crystal	space group	case	theory	magnetic moment [μ_B/atom]	experiment
Cu<sub>2</sub>NiCo	Pmm2	-	GGA-PBEsol	0.48	-
full-Heusler Pd<sub>2</sub>MnGe	-	-	r²SCAN	1.08	saturation moment per atom 0.8 μB (L2_1, additional phase present)
FeHgNaF<sub>6</sub>	P321	-	PBE+U	0.18	-
RuNi	P4/mmm	on the lattice of NiFe	GGA-PBEsol	0.00	-
MnCs<sub>2</sub>S<sub>2</sub>	Ibam	+1.5% uniaxial strain along [001], other dimensions held	GGA-PBEsol	1.00	-
ZnAgMn<sub>6</sub>N<sub>2</sub>	P4/mmm	+3% uniaxial strain along [110], other dimensions held	RPBE	1.24	-
PdCo<sub>2</sub>Mn	Pmm2	on the lattice of MnCo2Ni	DFT-LDA	0.93	-
NbV<sub>2</sub>TiO<sub>8</sub>	C2/m	-	HSE03	0.25	-
ZnCr<sub>3</sub>ScO<sub>8</sub>	P6<sub>3</sub>mc	-	r²SCAN	0.54	-
Al<sub>2</sub>RhCo	P4/mmm	at 12 GPa	GGA-PBE	0.03	-
NiPtCoMn	Pmmm	+1.5% biaxial strain in the (001) plane	GGA-PBE	1.13	-
Mn<sub>2</sub>K<sub>4</sub>O<sub>5</sub>	P2<sub>1</sub>/c	-	r²SCAN	0.73	-
Ga<sub>4</sub>Cr	C2/m	+1% biaxial strain in the (001) plane	GGA-PBE	0.00	-
IrCo	R-3m	-	LDA (VWN)	0.63	-
perovskite RbMnF3	Pm-3m	-4.5% biaxial strain in the (001) plane	BLYP+U	0.00	-
Gd2CuO4	I4/mmm	-1.5% uniaxial strain along [110], other dimensions held	GGA-PBEsol	2.00	-